First-principles data

VNi₃Se₄ [Imm2] by PET-OMat-S (machine-learned potential) -> shear modulus (VRH average) 13.33 GPa, Young's modulus (Voigt–Reuss–Hill average) 36.01 GPa, frequency of the highest optical mode at Γ in the computed cell 344.2 cm^-1, energy relative to the P4̄3m ordering 84.59 meV atom⁻¹, isotropic Poisson ratio (VRH) 0.351, polycrystalline P-wave velocity 3.173 km s⁻¹
Fe₃Ni₂ [P4/mmm], uniaxial ε_[100] = +1.6%, ε⊥ = 0 by PBEsol -> average DOS within approximately ±0.2 eV of the Fermi level 0.712 states/eV per atom, degree of spin polarisation around EF -17.45 %, maximum local spin moment 2.561 μB, strain-induced change in total energy 3.417 meV atom⁻¹, uniaxial stress (+ tensile, − compressive) 5.736 GPa; vs lab value: unstrained Fe0.6Ni0.4 (alloy, Fm-3m): ordered moment 2.44 μB (polycrystal, for Fe, 298 K, disordered, neutron scattering)
NiCu6Ge [P-6m2] by SevenNet-l3i5 (machine-learned potential) -> shear modulus (VRH average) 41.58 GPa, Young's modulus (Voigt–Reuss–Hill average) 115.0 GPa, second-order elastic constant C11 220.3 GPa, second-order elastic constant C12 148.3 GPa, second-order elastic constant C13 122.0 GPa, second-order elastic constant C33 246.1 GPa
Cd₅Zn₂Se₂Te₅ [R3m] by SevenNet-0 (machine-learned potential) (remark: without LO-TO splitting) -> highest phonon wavenumber at q = 0 (without LO–TO splitting) 176 cm^-1
RuNb₃ [P2₁/m] by r2SCAN -> average DOS within approximately ±0.2 eV of the Fermi level 0.624 states/eV per atom
Ba₄HgPb₂ [R3̄m] by r2SCAN -> second-order elastic constant C33 40.64 GPa, second-order elastic constant C44 14.60 GPa, isotropic Poisson ratio (VRH) 0.245, polycrystalline P-wave velocity 2.571 km s⁻¹, polycrystalline shear wave velocity 1.495 km s⁻¹, θD from elastic constants 140.3 K
C12H4F4Cl2Se2 [P-1] by r2SCAN+D3(BJ)-ATM (remark: without LO-TO splitting) -> highest phonon wavenumber at q = 0 (without LO–TO splitting) 3190 cm^-1
Ni₁₂AlP₃ [P4/mmm], -0.8% (100) biaxial strain by PBEsol -> average DOS within approximately ±0.4 eV of the Fermi level 0.736 states/eV per atom, strain-induced change in total energy 1.355 meV atom⁻¹, mean in-plane stress σ∥ (positive = tensile) -2.613 GPa
La₃Co₂N₆ [I4/mmm] by r2SCAN -> magnetization M 0.3 μ_B/atom
C6H6N2O2Te [P-1] by r2SCAN+D3(BJ) -> atomic volume 11 Å3/atom
RuNi₂Al₃ [P3̄m1] by HSE06 (remark: without LO-TO splitting) -> highest phonon wavenumber at q = 0 (without LO–TO splitting) 364 cm^-1
ZnTa2O6 [P42/mnm], +1.5% biaxial strain in the (100) plane, other dimensions held by WC -> calculated Eg (direct) 2.736 eV; vs lab value: unstrained ZnTa2O6 (Pbcn): band gap 4.36 eV